First-principles data

Zr15.7Hf10.3Si5.3Ti2O66.7 glass by r²SCAN+rVV10 (remark: a learned potential made the glass) → density ρ 5.974 g/cm^3, Young's modulus E 120 GPa, average coordination number of the cations 5.96, avg. bond length 2.055 Å, formation energy -3.52 eV/atom